Computed values

Compound  Method  Remark  ΔECB [eV]
AlIn3P2As2 on Ga3InAs4 at −0.5% strain, anion first  Ours   (PBE)  positive if it keeps its carrier in the second material  0.375
cation-first Ga₃InAs₄-on-GaAs heterojunction at a strain of +0.7%  VASP (LAK)  positive if it keeps its carrier in the second material  -0.216